{"compound": "orthorhombic FeNiPd", "space_group": "Amm2, No. 38", "method": "SevenNet-l3i5 (machine-learned potential)", "bulk modulus [GPa]": 171}
{"compound": "orthorhombic F6Na2Th", "space_group": "Immm, No. 71", "method": "SevenNet-l3i5 (machine-learned potential)", "bulk modulus [GPa]": 41}
{"compound": "ScTiPbN", "space_group": "P-3m1", "system": "on the lattice of ScTiSnN", "method": "PET-MAD-S 1.6 (machine-learned potential)", "bulk modulus [GPa]": 130}
{"compound": "monoclinic ordered ZrSe1.25S0.75", "space_group": "Pm, No. 6", "method": "rVV10", "bulk modulus [GPa]": 35}
{"compound": "TlLuTe2", "space_group": "P63/mmc", "method": "hybrid DFT (HSE06)", "bulk modulus [GPa]": 33}
{"compound": "trigonal AlSi2Y", "space_group": "P-3m1, No. 164", "method": "DFT-PBEsol", "bulk modulus [GPa]": 86}
{"compound": "monoclinic H2HfSe2", "space_group": "C2/m, No. 12", "method": "rev-vdW-DF2", "bulk modulus [GPa]": 16}
{"compound": "tetragonal GaPd6Te", "space_group": "P4/mmm, No. 123", "method": "PET-OMat-S (machine-learned potential)", "bulk modulus [GPa]": 129}